Compound	Symmetry	Functional	Result
Ho3CrB7	Cmcm	r2SCAN	imaginary dielectric function ε2 (interband only) at 0.5 eV 30; imaginary dielectric function ε2 (interband only) at 0.75 eV 20; imaginary dielectric function ε2 (interband only) at 1 eV 17; imaginary dielectric function ε2 (interband only) at 1.25 eV 16; imaginary dielectric function ε2 (interband only) at 1.5 eV 14; imaginary dielectric function ε2 (interband only) at 2 eV 14
Ga2Au8Sc	C2/m	r2SCAN	imaginary dielectric function ε2 (interband only) at 0.5 eV 59; imaginary dielectric function ε2 (interband only) at 0.75 eV 70; imaginary dielectric function ε2 (interband only) at 1 eV 57; imaginary dielectric function ε2 (interband only) at 1.25 eV 52; imaginary dielectric function ε2 (interband only) at 1.5 eV 39; imaginary dielectric function ε2 (interband only) at 2 eV 27
In3Ag2NiMg3	P-62m	r2SCAN	imaginary dielectric function ε2 (interband only) at 0.5 eV 102; imaginary dielectric function ε2 (interband only) at 0.75 eV 62; imaginary dielectric function ε2 (interband only) at 1 eV 38; imaginary dielectric function ε2 (interband only) at 1.25 eV 34; imaginary dielectric function ε2 (interband only) at 1.5 eV 22; imaginary dielectric function ε2 (interband only) at 2 eV 32
AlW4V	C2/m	r2SCAN	imaginary dielectric function ε2 (interband only) at 3 eV 23; imaginary dielectric function ε2 (interband only) at 5 eV 18
AlTa4B10	P6/mmm	r2SCAN	imaginary dielectric function ε2 (interband only) at 0.5 eV 85; imaginary dielectric function ε2 (interband only) at 0.75 eV 64; imaginary dielectric function ε2 (interband only) at 1 eV 48; imaginary dielectric function ε2 (interband only) at 1.25 eV 36; imaginary dielectric function ε2 (interband only) at 1.5 eV 27; imaginary dielectric function ε2 (interband only) at 2 eV 20
InZrAg2	P4mm	r2SCAN	imaginary dielectric function ε2 (interband only) at 0.5 eV 47; imaginary dielectric function ε2 (interband only) at 0.75 eV 33; imaginary dielectric function ε2 (interband only) at 1 eV 23; imaginary dielectric function ε2 (interband only) at 1.25 eV 19; imaginary dielectric function ε2 (interband only) at 1.5 eV 19; imaginary dielectric function ε2 (interband only) at 2 eV 13
Zn3Au13	P4mm	r2SCAN	imaginary dielectric function ε2 (interband only) at 0.5 eV 121; imaginary dielectric function ε2 (interband only) at 0.75 eV 90; imaginary dielectric function ε2 (interband only) at 1 eV 35; imaginary dielectric function ε2 (interband only) at 1.25 eV 17; imaginary dielectric function ε2 (interband only) at 1.5 eV 8.7; imaginary dielectric function ε2 (interband only) at 2 eV 3.8
Ni2TbSb2	P4/nmm	r2SCAN	imaginary dielectric function ε2 (interband only) at 3 eV 11; imaginary dielectric function ε2 (interband only) at 5 eV 8.1